Relaxed structures from a DFT study of an O vacancy near the interface of orthorhombic Hf0.5Zr0.5O2(100) on amorphous Al2O3

They can include metastable forms and reference structures, such as a clean host or a free molecule. Learned potentials proposed many of the starting structures, and made any amorphous part.

A periodic cell (Al108Hf50O361Zr50), relaxed in HSE06:
569
Lattice="11.3553 11.343 0 -11.2586 11.343 0 0 0 24.4208" pbc="T T T"
O 7.168 15.276 0.035
O -7.679 8.17 0.125
O 3.619 8.186 0.106
O -3.766 8.661 0.1
O 7.494 8.814 0.112
O -6.819 10.78 0.093
O 4.451 10.787 0.097
O 6.319 12.879 0.104
O -5.052 12.96 0.096
O -4.141 15.333 0.053
O 1.39 3.395 0.177
O -2.681 6.096 0.17
O 1.413 14.745 0.166
O 4.764 15.819 0.239
O -6.542 15.871 0.228
O -2.626 17.492 0.159
O -1.24 10.077 0.391
O -1.159 21.391 0.384
O -0.172 6.463 0.517
O -9.482 10.988 0.515
O 1.787 10.996 0.525
O -2.286 13.546 0.494
O 9.081 13.538 0.509
O -0.11 17.79 0.509
Zr -4.897 11.129 0.943
Zr 6.397 11.028 0.964
Zr -2.434 4.241 1.143
Zr 4.146 6.404 1.055
Zr -9.337 12.982 1.134
Zr 1.954 12.991 1.133
Zr -2.388 15.618 1.146
Zr 4.207 17.716 1.057
Zr -0.212 8.317 1.224
Zr -0.139 19.639 1.232
Hf 1.078 5.071 1.42
Hf 1.133 16.408 1.419
Hf -3.745 7.21 1.506
Hf -8.048 9.733 1.464
Hf 3.224 9.737 1.456
Hf -1.396 11.969 1.549
Hf 9.929 11.958 1.543
Hf 5.602 14.349 1.459
Hf -5.716 14.405 1.465
Hf -3.711 18.592 1.483
O -7.473 13.189 1.803
O 3.825 13.168 1.794
O 8.162 10.976 1.94
O -3.157 10.969 1.961
O -0.658 4.066 2.085
O 1.527 8.611 2.072
O -0.612 15.41 2.082
O 1.596 19.964 2.077
O -5.377 6.198 2.242
O 5.933 6.216 2.233
O -1.857 7.925 2.419
O -1.809 19.288 2.403
O 0.424 1.15 2.484
O 2.799 5.656 2.517
O -6.213 10.23 2.465
O 5.069 10.21 2.459
O 0.457 12.498 2.487
O 2.848 16.995 2.524
O 7.358 14.75 2.555
O -3.948 14.779 2.559
O -7.445 8.012 2.742
O 3.847 8.01 2.734
O -5.204 12.584 2.708
O 6.091 12.56 2.727
O 1.627 3.413 2.792
O -2.942 5.667 2.799
O 1.676 14.751 2.785
O -2.896 17.046 2.781
O -0.759 10.303 2.874
O -0.698 21.646 2.877
O 0.383 6.418 3.1
O -4.202 8.557 3.099
O 7.098 8.577 3.085
O -8.651 10.965 3.111
O 2.641 10.958 3.114
O 0.429 17.787 3.082
O -1.863 13.132 3.208
O 9.453 13.118 3.212
O -6.373 15.321 3.209
O 4.935 15.296 3.197
Zr -2.513 9.66 3.709
Zr 8.806 9.662 3.705
Zr -6.906 11.986 3.727
Zr 4.389 11.979 3.731
Zr -0.158 2.896 3.776
Zr 2.108 7.434 3.788
Zr -0.111 14.241 3.777
Zr 2.169 18.782 3.789
Zr -4.717 5.126 3.857
Zr -4.66 16.489 3.853
Hf 3.077 4.094 4.114
Hf -1.421 6.368 4.075
Hf 5.328 8.648 4.086
Hf -5.97 8.654 4.089
Hf -10.495 10.904 4.1
Hf 0.8 10.902 4.101
Hf -3.696 13.198 4.077
Hf 7.614 13.184 4.074
Hf 3.132 15.433 4.11
Hf -1.37 17.72 4.069
O -3.567 11.129 4.632
O 7.742 11.12 4.627
O -8.055 13.378 4.632
O 3.247 13.376 4.63
O -1.281 4.344 4.674
O -5.841 6.621 4.709
O 5.459 6.624 4.705
O 0.961 8.871 4.655
O -1.237 15.696 4.663
O 1.018 20.216 4.656
O 0.164 1.289 5.123
O 2.422 5.833 5.121
O -2.08 8.106 5.086
O -6.603 10.397 5.115
O 4.701 10.391 5.111
O 0.206 12.634 5.123
O 2.473 17.176 5.119
O -2.029 19.453 5.077
O -4.314 14.892 5.177
O 6.996 14.878 5.179
O 1.328 3.552 5.415
O -3.2 5.831 5.383
O -7.735 8.127 5.387
O 3.566 8.127 5.385
O -0.918 10.374 5.448
O -5.438 12.647 5.379
O 5.869 12.638 5.386
O 1.374 14.896 5.407
O -3.151 17.183 5.374
O -0.864 21.717 5.448
O -0.166 6.583 5.809
O -4.663 8.87 5.798
O 6.64 8.866 5.792
O -9.195 11.103 5.828
O 2.108 11.103 5.827
O -2.403 13.387 5.823
O 8.905 13.379 5.826
O -6.903 15.652 5.84
O 4.413 15.65 5.832
O -0.115 17.928 5.8
Zr -2.553 4.085 6.413
Zr 4.233 6.368 6.409
Zr -0.293 8.634 6.405
Zr -4.789 10.906 6.392
Zr 6.518 10.9 6.391
Zr -9.298 13.136 6.407
Zr 2.006 13.135 6.406
Zr -2.506 15.436 6.41
Zr 4.286 17.71 6.408
Zr -0.239 19.979 6.404
Hf 0.967 5.149 6.726
Hf -3.536 7.424 6.714
Hf -8.04 9.703 6.744
Hf 3.262 9.702 6.743
Hf -1.275 11.965 6.726
Hf 10.035 11.964 6.726
Hf -5.76 14.225 6.745
Hf 5.55 14.219 6.746
Hf 1.018 16.493 6.721
Hf -3.49 18.771 6.712
O -0.722 3.998 7.312
O -5.222 6.275 7.261
O 6.085 6.277 7.256
O 1.537 8.604 7.306
O -2.989 10.84 7.32
O 8.319 10.838 7.317
O -7.472 13.077 7.311
O 3.834 13.075 7.307
O -0.673 15.343 7.304
O 1.589 19.949 7.306
O 0.463 1.12 7.729
O 2.734 5.677 7.705
O 0.51 12.463 7.727
O -3.992 14.765 7.75
O 2.786 17.018 7.703
O -1.776 7.959 7.761
O -6.25 10.214 7.794
O 5.054 10.213 7.79
O 7.316 14.762 7.758
O -1.728 19.304 7.755
O -2.852 5.678 7.992
O -7.403 7.963 8.007
O 3.902 7.963 8.007
O -0.659 10.21 8.04
O -5.112 12.505 8.044
O 6.194 12.502 8.047
O -2.803 17.024 7.985
O -0.609 21.553 8.04
O 1.616 3.399 8.062
O 1.664 14.742 8.056
O 7.176 8.53 8.448
O 0.439 17.652 8.444
O 0.39 6.304 8.453
O -4.129 8.528 8.451
O -8.606 10.823 8.498
O 2.699 10.821 8.498
O -1.844 13.125 8.48
O 9.463 13.122 8.484
O -6.348 15.338 8.49
O 4.959 15.336 8.486
Zr -4.67 5.16 9.015
Zr 2.131 7.384 9.012
Zr -0.14 14.211 9.048
Zr -4.621 16.506 9.01
Zr 2.181 18.729 9.009
Zr -0.189 2.867 9.052
Zr -2.454 9.713 9.084
Zr 8.854 9.716 9.083
Zr -6.86 11.928 9.052
Zr 4.445 11.925 9.05
Hf -10.471 10.815 9.299
Hf 0.835 10.813 9.299
Hf 3.112 4.002 9.373
Hf -1.413 6.391 9.358
Hf -5.91 8.576 9.408
Hf 5.395 8.576 9.408
Hf -3.64 13.194 9.419
Hf 7.666 13.193 9.423
Hf 3.16 15.346 9.368
Hf -1.364 17.737 9.351
O -5.914 6.539 9.834
O 5.393 6.54 9.833
O 0.952 8.812 9.928
O 3.262 13.314 9.948
O 1.002 20.157 9.926
O -1.218 4.37 10.007
O -3.576 11.174 9.983
O 7.731 11.173 9.984
O -8.042 13.314 9.956
O -1.167 15.716 9.999
O 2.47 5.735 10.238
O 2.514 17.078 10.237
O 0.213 1.195 10.296
O 0.263 12.538 10.294
O -4.204 14.939 10.329
O 7.09 14.935 10.345
O -1.994 8.118 10.417
O -1.946 19.463 10.411
O -6.55 10.335 10.509
O 4.757 10.335 10.51
O -3.178 17.232 10.544
O -3.228 5.885 10.551
O -0.985 10.434 10.636
O 10.321 10.436 10.636
O 1.321 3.482 10.728
O -7.766 8.062 10.667
O 3.54 8.062 10.669
O -5.506 12.695 10.726
O 5.801 12.691 10.726
O 1.37 14.825 10.721
O -4.511 8.9 11.007
O 6.795 8.901 11.007
O -0.173 6.615 11.182
O -9.183 10.927 11.195
O 2.125 10.927 11.197
O -2.352 13.37 11.162
O 8.951 13.368 11.169
O -6.883 15.579 11.239
O 4.424 15.581 11.23
O -0.122 17.961 11.172
Zr -9.382 12.901 11.533
Zr 1.928 12.902 11.53
Zr 4.108 6.279 11.641
Zr 4.158 17.622 11.639
Zr -0.19 20.101 11.649
Zr -2.678 4.16 11.66
Zr -0.238 8.756 11.653
Zr -4.785 10.86 11.704
Zr 6.522 10.861 11.706
Zr -2.63 15.503 11.65
Hf 0.799 5.052 11.899
Hf 0.851 16.4 11.887
Hf -3.425 7.417 11.967
Hf -3.38 18.76 11.961
Hf -7.912 9.539 12.12
Hf 3.397 9.539 12.122
Hf -1.246 11.956 12.177
Hf 10.058 11.954 12.183
Hf -5.946 14.065 12.242
Hf 5.377 14.074 12.232
O -5.398 6.844 12.343
O 5.905 6.848 12.342
O -0.857 4.124 12.666
O 2.355 5.933 12.73
O -2.862 10.689 12.716
O 8.443 10.681 12.716
O -0.804 15.474 12.654
O 2.405 17.273 12.728
O 1.51 8.539 12.793
O -7.857 13.316 12.783
O 3.462 13.325 12.766
O 1.558 19.881 12.79
O 0.386 1.645 12.929
O 0.436 12.99 12.925
O -4.164 14.719 12.956
O 7.153 14.723 12.972
O -2.99 5.707 13.105
O -1.626 8.089 13.129
O -0.182 10.356 13.113
O -2.947 17.047 13.094
O -1.581 19.426 13.119
O -0.134 21.697 13.112
O -6.1 9.79 13.183
O 5.21 9.789 13.188
O -5.16 12.248 13.219
O 6.152 12.252 13.221
O -7.487 7.703 13.434
O 3.818 7.707 13.438
O 7.393 8.248 13.836
O -3.916 8.264 13.828
O -1.877 1.969 13.912
O 1.36 3.882 13.911
Al -5.674 7.805 13.892
Al 5.629 7.803 13.898
O -8.434 10.437 13.907
O 2.876 10.438 13.909
O -1.83 13.321 13.901
Al -0.293 14.33 13.941
O 1.414 15.219 13.912
Al -0.34 2.98 13.954
Al 2.161 18.506 14.047
Al 2.111 7.162 14.053
Al -2.631 9.511 14.084
Al 8.672 9.504 14.085
O 4.459 15.147 14.138
Al 2.871 2.898 14.208
Al 1.204 9.913 14.197
Al 2.936 14.25 14.192
O -6.859 15.131 14.156
Al 1.25 21.257 14.201
Al -3.344 14.068 14.356
Al 7.97 14.067 14.371
O 0.309 6.375 14.474
O 0.361 17.718 14.464
Al -1.129 7.361 14.741
Al -3.582 17.086 14.741
Al -1.083 18.696 14.73
Al -3.618 5.734 14.756
O -5.37 6.08 14.794
O 5.923 6.077 14.79
Al -4.862 11.665 14.847
Al 6.447 11.669 14.851
Al -7.095 9.942 15.018
Al 4.217 9.943 15.019
Al 4.467 5.172 15.207
Al 4.525 16.522 15.201
O 1.585 8.426 15.292
O -3.529 10.548 15.272
O 7.774 10.542 15.268
O 1.636 19.767 15.29
O -3.2 4.133 15.43
Al 0.961 4.966 15.41
O 2.753 5.819 15.355
O -1.27 9.059 15.4
O -3.17 15.483 15.405
Al 1.012 16.311 15.4
O 2.807 17.161 15.354
O -1.222 20.389 15.39
O -6.031 8.523 15.494
O 5.275 8.523 15.504
O -4.257 13.148 15.492
O 7.052 13.149 15.505
O -0.5 3.861 15.601
O -10.538 10.969 15.643
O 0.78 10.974 15.639
O 2.397 13.444 15.554
O -8.969 13.455 15.567
O -0.456 15.219 15.582
O -2.388 6.611 15.735
O -2.338 17.939 15.728
O -6.247 11.319 15.81
O 5.066 11.314 15.818
O -8.067 9.928 16.537
O 3.245 9.927 16.539
Al -9.64 12.249 16.531
Al 1.715 12.24 16.507
Al -0.29 9.966 16.588
Al -1.895 15.336 16.645
Al -0.253 21.3 16.587
Al -1.93 3.958 16.683
O 4.437 4.895 16.959
Al -5.183 8.149 17.002
Al 6.107 8.145 17.021
Al 2.208 8.637 16.953
Al -3.096 10.304 16.967
Al 8.196 10.294 16.966
O 4.494 16.24 16.953
Al 2.253 19.981 16.952
O 1.165 5.238 17.228
Al -3.93 13.332 17.187
Al 7.373 13.323 17.204
O 1.212 16.576 17.219
O -2.234 2.305 17.321
O -3.449 8.629 17.334
O 7.849 8.618 17.331
O -2.179 13.674 17.264
O -4.655 6.459 17.429
O -1.491 10.906 17.444
O 9.799 10.877 17.438
O -4.617 17.798 17.43
Al 2.918 5.666 17.49
Al -6.979 11.005 17.498
Al 4.343 10.988 17.511
Al 2.966 17.004 17.475
Al -2.747 6.878 17.671
O 0.519 12.732 17.741
Al -2.708 18.217 17.664
O 0.431 1.349 17.788
O 3.094 7.385 17.776
O 0.715 9.171 17.811
O -3.95 11.643 17.765
O 7.329 11.626 17.76
O 3.13 18.723 17.776
O 0.757 20.503 17.81
O -5.96 9.42 17.931
O -8.487 11.981 17.857
O 2.834 11.97 17.861
O -4.815 14.568 17.883
O 6.493 14.567 17.905
Al -5.325 16.2 17.911
Al 5.987 16.204 17.911
O -2.308 5.077 17.994
O 5.352 9.42 17.963
O -2.282 16.417 17.98
Al -1.145 12.552 18.184
O -0.981 7.158 18.262
Al 10.118 12.492 18.287
O -0.937 18.485 18.264
Al 0.213 5.864 18.598
Al 0.259 17.189 18.594
O -6.208 11.65 19
O 5.099 11.638 19.025
Al -9.629 12.428 19.186
Al 1.669 12.42 19.167
O 3.103 5.352 19.31
Al 0.039 8.344 19.31
O 3.143 16.684 19.298
Al 0.088 19.673 19.304
O 1.216 7.012 19.483
Al -4.382 11.448 19.474
Al 6.931 11.45 19.48
O 1.254 18.335 19.491
Al -6.318 9.212 19.612
O -3.328 6.806 19.726
Al 5.016 9.238 19.665
O 1.702 14.179 19.746
O -5.406 16.28 19.677
O 5.898 16.286 19.674
O -3.283 18.134 19.723
O -1.11 2.144 19.805
O 1.673 2.846 19.755
O -0.451 4.752 19.788
Al 3.059 7.257 19.764
O -8.094 9.195 19.839
O -1.09 13.429 19.764
O -0.421 16.057 19.756
Al 3.097 18.582 19.758
O -6.323 7.474 19.872
O 4.993 7.488 19.87
O 3.227 9.209 19.86
O 8.872 11.544 19.948
Al -2.227 16.465 19.944
Al -2.265 5.146 19.963
O -10.782 11.181 20.003
O 0.503 11.177 19.97
O -1.482 8.901 20.143
O -2.531 11.497 20.068
O -1.43 20.238 20.14
Al 3.08 15.219 20.239
O -3.196 3.717 20.332
Al 3.046 3.888 20.254
Al -5.003 6.458 20.348
Al 6.297 6.458 20.346
O -6.821 14.18 20.346
O 4.482 14.179 20.306
O -3.148 15.031 20.313
Al 0.088 3.221 20.428
O -4.919 10.018 20.364
O 6.421 10.05 20.421
Al -6.822 12.423 20.449
Al 4.44 12.429 20.438
O -4.479 12.976 20.369
O 6.876 12.978 20.363
Al 0.104 14.525 20.403
O -8.502 11.883 20.512
O 2.77 11.889 20.507
Al -4.997 14.724 20.485
Al 6.312 14.72 20.459
Al -2.685 13.3 20.643
Al 8.651 13.34 20.644
Al 2.039 10.239 20.749
Al -1.082 10.592 20.667
Al 10.247 10.58 20.665
Al -9.252 10.236 20.751
O 0.816 8.939 20.977
O 0.871 20.276 20.974
Al -2.406 7.7 21.149
Al -2.343 19.008 21.123
O -1.988 5.999 21.573
O -1.926 17.319 21.557
O 3.034 7.182 21.81
O 3.08 18.515 21.816
O 2.502 4.303 21.945
O 2.552 15.624 21.936
O -3.571 8.715 22.037
O -6.267 11.64 21.972
O 4.986 11.708 21.973
O 0.213 2.767 22.134
O -4.887 6.252 22.084
O 7.786 8.649 22.062
Al -4.998 10.293 22.117
O 0.232 14.105 22.117
O -4.881 17.615 22.086
Al 6.321 10.425 22.198
O -5.03 14.886 22.294
O 6.25 14.859 22.277
Al 0.262 8.119 22.416
O -8.523 10.091 22.42
O 2.757 10.106 22.424
O 10.279 10.541 22.418
O -1.025 10.562 22.419
O -2.54 13.411 22.412
O 8.775 13.393 22.42
O 0.531 17.674 22.444
Al 0.358 19.433 22.413
O 0.466 6.362 22.451
O 5.285 8.933 22.521
O -6.012 8.885 22.569
Al 2.126 5.914 22.652
Al 2.19 17.231 22.652
Al -7.714 8.548 22.817
Al 3.591 8.571 22.795
Al 1.787 2.986 22.926
O -1.448 7.987 22.907
Al 1.804 14.325 22.916
O -1.349 19.3 22.913
Al -4.712 7.774 23.117
Al 6.562 7.824 23.087
Al -7.627 11.482 23.111
Al 3.649 11.494 23.116
Al -1.248 6.002 23.297
Al -1.19 17.345 23.287
Al -1.121 2.469 23.432
Al 8.905 9.509 23.377
Al -2.471 9.576 23.414
O -3.898 10.86 23.41
O -8.529 12.949 23.396
O 2.735 12.948 23.404
Al -1.095 13.819 23.428
Al 7.305 13.829 23.363
Al -3.973 13.866 23.4
Al 6.106 16.318 23.412
Al -5.198 16.352 23.411
O -1.265 4.228 23.779
O 0.8 8.943 23.841
Al 0.226 10.68 23.826
O -1.238 15.577 23.781
O 0.885 20.269 23.835
Al 0.308 22.005 23.828
O -0.161 1.075 24.22
O -0.141 12.441 24.233
O -5.381 6.672 24.337
O 5.951 6.742 24.35
O 2.426 5.836 24.379
O 2.489 17.161 24.378
